Simulation summary

When a surface Hf atom (bonded to 6 O, and to O of the adsorbate; 1.8 Å below the adsorbate-free surface's top heavy atom; one of 2 alike) beside reacted MeSO3H (split into CH3O3S (on Hf) and H (on O)) on hydroxylated m-HfO2(-111) with terminal and bridging OH coverages of 2.3 and 2.3 nm⁻² (surface coverage 0.76 nm⁻²) is calculated with HSE06 ΔSCF on r²SCAN+rVV10 geometries (remark: its lab check passed, but had no case like this; its calibration, in a metal, may not carry over; other products may be lower; less sure for a transition metal in a compound), the Hf 4f7/2 core-electron binding energy (CEBE) from the adsorbate-free substrate's vacuum level on a scale anchored to one measured line is 21.45 eV.